Simulation summary

r2SCAN shifted to the HSE06 gap run on Zn2OSe (space group I-42d, no. 122) finished: index of refraction at 589 nm for light polarized perpendicular to the c-axis = 2.60, refractive index at 589 nm for light polarized along c = 2.64
r2SCAN+rVV10 shifted to the HSE06 gap run on SnBiAgTe3 (space group P21/m, no. 11) finished: nb(589 nm) = 4.89, refractive index at 589 nm normal to the bc plane = 3.89, refractive index at 589 nm for light polarized along c = 5.11
r2SCAN+U shifted to the HSE06 gap run on V3Ba2HP6O22 (space group P-1, no. 2) finished: principal refractive index at 589 nm (axis inclined 17° to c) = 1.70, refractive index for 589 nm light polarised at an angle of 16° to the b-axis = 1.72, 589 nm refractive index along an indicatrix axis inclined at 13° to a = 1.72
r2SCAN+rVV10 shifted to the HSE06 gap run on Rb4Np3PuS8 (space group R-3m) finished: index of refraction at 589 nm for light polarized perpendicular to the c-axis = 3.16, refractive index at 589 nm for light polarized along c = 2.21
r2SCAN shifted to the HSE06 gap run on KBe2B3O7 (space group Pmn21, no. 31) finished: refractive index along the a axis at 589 nm = 1.56, nb(589 nm) = 1.55, refractive index at 589 nm for light polarized along c = 1.52
r2SCAN+rVV10 shifted to the HSE06 gap run on OsBr6F2 (space group P21/c, no. 14) finished: principal refractive index at 589 nm (axis inclined 24° to c) = 1.97, nb(589 nm) = 2.83, 589 nm refractive index along an indicatrix axis inclined at 42° to a = 3.75
r2SCAN shifted to the HSE06 gap run on Nb2SnMg2O8 (space group C2/c, no. 15) finished: nb(589 nm) = 2.23, principal refractive index at 589 nm (axis inclined 14° to c) = 2.28, 589 nm refractive index along an indicatrix axis inclined at 16° to a = 2.39
r2SCAN shifted to the HSE06 gap run on NaNb3O8 (space group Ibam) finished: refractive index along the a axis at 589 nm = 2.39, nb(589 nm) = 2.40, refractive index at 589 nm for light polarized along c = 2.31
r2SCAN+rVV10 shifted to the HSE06 gap run on Rb2AsBr5 (space group I4mm, no. 107) finished: index of refraction at 589 nm for light polarized perpendicular to the c-axis = 2.16, refractive index at 589 nm for light polarized along c = 1.86
r2SCAN shifted to the HSE06 gap run on Cd2PtPuO6 (space group C2/m) finished: nb(589 nm) = 2.24, 589 nm refractive index along an indicatrix axis inclined at 27° to a = 2.41, principal refractive index at 589 nm (axis inclined 50° to c) = 2.83
r2SCAN shifted to the HSE06 gap run on LaScAs2O8 (space group P-3m1, no. 164) finished: index of refraction at 589 nm for light polarized perpendicular to the c-axis = 1.79, refractive index at 589 nm for light polarized along c = 1.82
r2SCAN+rVV10 shifted to the HSE06 gap run on Sr3As4 (space group Fdd2, no. 43) finished: refractive index along the a axis at 589 nm = 4.62, nb(589 nm) = 3.35, refractive index at 589 nm for light polarized along c = 3.07
r2SCAN+rVV10 shifted to the HSE06 gap run on PuRbCl5 (space group C2/c, no. 15) finished: 589 nm refractive index along an indicatrix axis inclined at 30° to a = 1.81, principal refractive index at 589 nm (axis inclined 55° to c) = 1.87, nb(589 nm) = 1.91
r2SCAN+rVV10 shifted to the HSE06 gap run on TlPb8O4Br9 (space group P4/n) finished: index of refraction at 589 nm for light polarized perpendicular to the c-axis = 2.37, refractive index at 589 nm for light polarized along c = 2.33
r2SCAN shifted to the HSE06 gap+SOC run on Bi3Ba5F (space group I4/mcm, no. 140) finished: index of refraction at 589 nm for light polarized perpendicular to the c-axis = 3.32, refractive index at 589 nm for light polarized along c = 3.48
r2SCAN shifted to the HSE06 gap run on Ba2AgBiO6 (space group C2/m) finished: 589 nm refractive index along an indicatrix axis inclined at 9° to a = 2.90, nb(589 nm) = 3.21, index of refraction at 589 nm almost perpendicular to the ab-plane = 3.50